Simulation summary

## ilmenite-type MgGeO3 (space group R-3), Fe on Mg's site, in the growth that favours it most
r²SCAN with HSE06 band edges results
defect formation energy ΔHD,q (q = 0, EF = EV): 0.47 eV

## Sc-Co-Ir-In compound Sc5Co2IrIn2 (space group #127), 193Ir Mössbauer parameters
r2SCAN results
QS(Ir): -1.93 mm/s
main component Vzz of the EFG tensor at Ir: -12.5 ×10²¹ V/m²
asymmetry parameter of the electric field gradient at Ir: 0.03

## Na3NiOs2O9 (space group P-3m1), 189Os Mössbauer spectrum
r2SCAN results
Mössbauer quadrupole coupling of osmium: -1.27 mm/s
main component Vzz of the EFG tensor at Os: -1.78 ×10²¹ V/m²
asymmetry parameter of the electric field gradient at Os: 0.06

## Li3Y2NpS6 (lithium yttrium neptunium sulfide) (space group #12)
r2SCAN results
calculated E_gap with SO coupling: 0.85 eV

## Hf-Rh-Pt-Au compound HfRhPtAu (space group #119)
r2SCAN results
main component Vzz of the EFG tensor at Pt: 15.3 ×10²¹ V/m²
asymmetry parameter of the electric field gradient at Pt: 0.00
main component Vzz of the EFG tensor at Au: -20.9 ×10²¹ V/m²
asymmetry parameter of the electric field gradient at Au: 0.00
absolute value of eQV_zz/h at the gold nucleus: 276 MHz
highest nuclear quadrupole resonance frequency of gold: 138 MHz

## TlCeCr2O8 (thallium cerium chromium oxide) (space group #12)
r²SCAN+U shifted to the HSE06 gap results
principal refractive index at 589 nm (16° from a): 1.96
index of refraction at 589 nm for light polarized 13° from the c-axis: 2.04
real part of the refractive index at 589 nm with the electric field 3° off the b axis: 2.04

## amorphous Zr63Ti27Al10 (at.%)
r2SCAN results
remark: a learned potential made the glass; the density missed its lab check
mean coordination by solid-angle shells: 12.050
mean bond length by solid-angle shells: 3.126 Å

## CaMnInCl5 (calcium manganese indium chloride) (space group #15)
r²SCAN + spin-orbit coupling results
orbital magnetic moment of manganese with spins along [1 0 −0.15]: 0.005 μB
m_orb(Mn) for M ∥ b: 0.005 μB

## BaIn2O4 (barium indium oxide) (space group #14), Cl substitutional on O, 4e site at (0.09, 0.69, 0.45), most favorable growth conditions for the defect
r²SCAN with HSE06 band edges results
remark: further charges may be stable
defect formation energy ΔHD,q (q = +1, EF = EV): -0.68 eV

## CrSeS (space group #164)
r²SCAN + spin-orbit coupling results
orbital magnetic moment of chromium with spins along [0.50 1 0.08]: 0.002 μB
orbital magnetic moment of selenium with spins along [0.50 1 0.08]: 0.004 μB
orbital magnetic moment of sulfur with spins along [0.50 1 0.08]: 0.002 μB
orbital contribution to the Cr magnetic moment with spins oriented along the a axis: 0.002 μB
orbital contribution to the S magnetic moment with spins oriented along the a axis: 0.001 μB

## GdZnSbO (space group #129)
r2SCAN results
Néel temperature TN: 2.9 K

## alpha-GeTe (space group R3m)
LAK results
B0: 22 GPa
measured: bulk modulus 49.9 GPa

## LaAuSb2 (space group P4/nmm)
SCAN results
C11: 120 GPa
C12: 47.4 GPa
C13: 54.9 GPa
C33: 87.9 GPa

## Ba-Pd-Ag compound Ba6PdAg (space group #163)
r2SCAN results
main component Vzz of the EFG tensor at Ba: -7.26 ×10²¹ V/m²
asymmetry parameter of the electric field gradient at Ba: 0.30
absolute value of eQV_zz/h at the barium nucleus: 41.4 MHz
highest nuclear quadrupole resonance frequency of barium: 21.0 MHz
main component Vzz of the EFG tensor at Pd: 0.30 ×10²¹ V/m²
asymmetry parameter of the electric field gradient at Pd: 0.00

## La2Ir3AuAs4 (space group P-4m2), 197Au Mössbauer spectrum
r2SCAN results
QS(Au): -0.31 mm/s
main component Vzz of the EFG tensor at Au: -2.94 ×10²¹ V/m²
asymmetry parameter of the electric field gradient at Au: 0.00

## Ca4GeSb (space group #15), 121Sb Mössbauer parameters
r2SCAN results
δ(Sb) relative to InSb: 1.17 mm/s
Mössbauer quadrupole coupling of antimony: -3.09 mm/s
main component Vzz of the EFG tensor at Sb: 7.06 ×10²¹ V/m²
asymmetry parameter of the electric field gradient at Sb: 0.71

## BaAuSb2 (barium gold antimonide) (space group #63)
r²SCAN+rVV10 results
absolute value of eQV_zz/h at the gold nucleus: 85.9 MHz
highest nuclear quadrupole resonance frequency of gold: 43.2 MHz

## Ag-Au-Al compound Ag4Au4Al (space group #139), 197Au Mössbauer parameters
r2SCAN results
QS(Au): 0.77 mm/s
main component Vzz of the EFG tensor at Au: 6.31 ×10²¹ V/m²
asymmetry parameter of the electric field gradient at Au: 0.99

## Li4TiOsO6 (space group C2)
r2SCAN results
absolute value of eQV_zz/h at the osmium nucleus: 68.3 MHz
highest nuclear quadrupole resonance frequency of osmium: 38.0 MHz

## Li2BaMg2Si2 (space group R-3m), holes
r²SCAN + spin-orbit coupling results
remark: The undoped crystal's own electrons and holes change the coefficient by 10 μV/K or more up to 10²⁰ per cm³ at 300 K, up to 10²⁰ at 600 K and up to 10²⁰ at 900 K, and the second set's often at heavier doping and lower temperature too. Those values, of which some even have their sign reversed, hang on the overlap, and on giving electrons and holes the same relaxation time. r2SCAN can close a real gap. HSE06 gives these bands no gap
thermopower at 900 K for a doping level of 1e+20 cm⁻³: 3 μV K⁻¹

## Rb2MgCrF6 (space group I4/mmm)
r²SCAN+U results
average electron effective mass: 4.50 mₑ

## Bi4Te3Se3 (space group #8)
HSE06 + spin-orbit coupling results
Seebeck coefficient S of the undoped material at 900 K along the axis of second-highest conductivity: -60 μV K⁻¹

## La-Co-Zn compound LaCo5Zn7 (space group #44)
r²SCAN + spin-orbit coupling results
magnetocrystalline anisotropy constant: 0.77 MJ/m³
MCA energy: 0.18 meV per magnetic atom
μ₀H_a: 4.3 T
magnetic hardness parameter: 2.18
upper limit of the energy product: 40 kJ/m³

## Cr-Pd compound CrPd3 (space group #139)
r²SCAN + spin-orbit coupling results
magnetocrystalline anisotropy constant: -1.50 MJ/m³
MCA energy: -0.55 meV per magnetic atom